{"compound": "monoclinic Ag2HgSiTe3Se", "space_group": "Cm, no. 8", "method": "r2SCAN+rVV10", "Ag root mean square displacement (1D RMSD) at 0 K [Å]": 0.057, "Hg root mean square displacement (1D RMSD) at 0 K [Å]": 0.049, "Si root mean square displacement (1D RMSD) at 0 K [Å]": 0.052, "Te root mean square displacement (1D RMSD) at 0 K [Å]": 0.044, "Se root mean square displacement (1D RMSD) at 0 K [Å]": 0.048}
{"compound": "tetragonal HfIr4Zn2Ga", "space_group": "P4/mmm, no. 123", "system": "iridium-193 Mössbauer spectra", "method": "r2SCAN", "Mössbauer quadrupole splitting of iridium [mm/s]": 0.51, "zz component of the Ir electric-field-gradient tensor in its principal axis system [×10²¹ V/m²]": 3.25, "asymmetry parameter of the electric field gradient at Ir": 0.29}